First-principles data

Compound; Space group; System; Method; Remark; Result
As4Hf3O2Zr; #38; -; MACE-MPA-0 (machine-learned potential); -; incompressibility 63 GPa
Au5Co; Cmmm; no spin; r2SCAN; -; "density of states within about 0.4 eV of the Fermi energy 1.060 states/eV per atom; relative energy (reference: run with ferromagnetic initial moments) 1125 meV per Co atom"
AsLiRb5Sb; #160; -; r2SCAN; -; harmonic average of the effective mass of holes over crystal directions 1.368 mₑ
CrMoRu6; P-6m2; +1% uniaxial strain along [11-20]; r2SCAN; -; "unit-cell parameter c 4.253 angstrom; mass per unit volume 11.52 g/cc; average distance from each atom to its closest neighbor 2.632 angstrom; shortest bond length from Mo to its first coordination sphere 2.645 angstrom; maximum first-shell Mo–neighbour separation r_max 2.735 angstrom; average transverse strain -0.257 %"
Cr2MoN4V; #187; P-6m2 order with 9% unlike pairs; HSE06; doubtful: it includes the strain energy of another functional's geometry; formation energy from the elements -0.35 eV/atom
Sc4GeTe3; Pm-3m; +2% biaxial strain in the (001) plane; HSE06; -; density of states within about 0.2 eV of the Fermi energy 0.310 states/eV per atom
Zr2Ir3CuSi4; P-4m2; -; optB86b-vdW; -; cell volume per atom 15.6 Å^3/atom
N2TaY; #156; P3m1 order with 12% unlike pairs; SCAN+rVV10; doubtful: it includes the strain energy of another functional's geometry; energy relative to the P63/mmc ordering 263.5 meV per atom